DFT results

| crystal | case | theory | remark | energy to move that O into the electrode [eV] |
|---|---|---|---|---|
| orthorhombic (Pca2_1) Hf0.5Zr0.5O2(001) ferroelectric capacitor with O-terminated IrO2(100) electrodes at zero bias | 8 cation planes thick, ordered alloy, rutile IrO2 strained to fit the film, abrupt single-domain model, polarization counted from cubic fluorite, polarized from bottom to top, with one O moved from the film's outermost layer into the electrode at the top interface, one per 79 Å², neutral cell | LDA on r2SCAN+rVV10 geometries | not checked against measurements; an electrode reconstructed; an unfinished lab check has two electrodes in the wrong order; the film became distorted at an interface | 5.35 |
| short-circuited Mo(110)/Hf0.5Zr0.5O2(001)/Mo(110) capacitor with a polar Pca2_1 film | 8 cation planes thick, ordered alloy, bcc Mo strained to fit the film, abrupt single-domain model, polarization counted from cubic fluorite, polarized from bottom to top, with one O moved from the film's outermost layer into the electrode at the top interface, one per 79 Å², neutral cell | LDA on r2SCAN+rVV10 geometries | not checked against measurements; an unfinished lab check has two electrodes in the wrong order | 2.18 |
| a shorted capacitor of polar (Pca21) Hf0.5Zr0.5O2 (001) between Co-ended CoSi2(001) electrodes | 8 cation planes thick, ordered alloy, fluorite-type CoSi2 strained to fit the film, abrupt single-domain model, polarization counted from cubic fluorite, polarized from bottom to top, with one O moved from the film's outermost layer into the electrode at the top interface, one per 53 Å², neutral cell | LDA on r2SCAN+rVV10 geometries | not checked against measurements; the electrode is strained by up to 5.1%; an unfinished lab check has two electrodes in the wrong order | 3.34 |
| short-circuited Rh(110)/Hf0.5Zr0.5O2(001)/Rh(110) capacitor with a polar Pca2_1 film | 8 cation planes thick, ordered alloy, fcc Rh strained to fit the film, abrupt single-domain model, polarization counted from cubic fluorite, polarized from bottom to top, with one O moved from the film's outermost layer into the electrode at the bottom interface, one per 79 Å², neutral cell | RPBE on r2SCAN+rVV10 geometries | not checked against measurements; the moved atom left the layer that it was put in; an unfinished lab check has two electrodes in the wrong order | 2.22 |
| short-circuited CoAl(110)/Hf0.5Zr0.5O2(001)/CoAl(110) capacitor with a ferroelectric Pca2_1 film | 8 cation planes thick, ordered alloy, CsCl-type CoAl strained to fit the film, abrupt single-domain model, polarization counted from cubic fluorite, polarized from bottom to top, with one O moved from the film's outermost layer into the electrode at the bottom interface, one per 79 Å², neutral cell | PBEsol on r2SCAN+rVV10 geometries | not checked against measurements; the electrode is strained by up to 6.9%; an unfinished lab check has two electrodes in the wrong order | 3.18 |
| short-circuited Pt(111)/Hf0.5Zr0.5O2(001)/Pt(111) capacitor with a polar Pca2_1 film | 8 cation planes thick, ordered alloy, fcc Pt strained to fit the film, abrupt single-domain model, polarization counted from cubic fluorite, polarized from bottom to top, with one O moved from the film's outermost layer into the electrode at the top interface, one per 53 Å², neutral cell | LDA on r2SCAN+rVV10 geometries | not checked against measurements; the electrode is strained by up to 5.7%; an unfinished lab check has two electrodes in the wrong order | 3.69 |